{"compound": "ZrTe2", "space_group": "C2/m", "system": "(010) surface, 11.6 Å film", "method": "DFT (PBEsol)", "vacuum work function [eV]": 4.63}
{"compound": "Y4Ga2N", "system": "(001) film, about 15 Å thick (on the ordered crystal's own axes)", "method": "hybrid DFT (HSE06)", "vacuum work function [eV]": 2.82}
{"compound": "Ni4P2Yb", "space_group": "No. 136", "system": "(0 0 1)-oriented surface, 8.8 Å slab", "method": "hybrid DFT (HSE06)", "vacuum work function [eV]": 4.13}
{"compound": "SbSc5Se5", "space_group": "No. 12", "system": "(1 0 0)-oriented surface, 5.8 Å slab", "method": "DFT (PBEsol)", "vacuum work function [eV]": 3.77}
{"compound": "CoGa2Al6", "space_group": "P-62m", "system": "(10-10) surface, 17.8 Å film", "method": "r2SCAN+rVV10", "vacuum work function [eV]": 4.40}
{"compound": "IrRhSnZn", "space_group": "No. 216", "system": "(1 1 0)-oriented surface, 11.0 Å slab", "method": "r2SCAN+SOC", "vacuum work function [eV]": 4.90}
{"compound": "YAgSi", "space_group": "Pnma", "system": "(001) surface, 11.9 Å film", "method": "v2-sregTM", "vacuum work function [eV]": 3.00}
{"compound": "Br6Li2Ru", "space_group": "No. 162", "system": "two-dimensional (2D) nanosheet, 2 monolayers", "method": "rVV10", "vacuum work function [eV]": 6.40}
{"compound": "CoHfInIr", "space_group": "No. 216", "system": "(1 1 0)-oriented surface, 6.7 Å slab", "method": "DFT (LDA)", "vacuum work function [eV]": 4.65}
{"compound": "CuIr2Si3Sr2", "space_group": "No. 38", "system": "(0 1 0)-oriented surface, 4.2 Å slab", "method": "hybrid DFT (HSE06)", "remark": "doubtful", "vacuum work function [eV]": 3.12}
{"compound": "scandium monoxide", "space_group": "No. 166", "system": "(11-20)-oriented surface, 4.9 Å slab", "method": "N12", "vacuum work function [eV]": 2.68}
{"compound": "BBi2Sc4", "space_group": "No. 139", "system": "(0 0 1)-oriented surface, 7.5 Å slab", "method": "hybrid DFT (HSE06)", "vacuum work function [eV]": 2.76}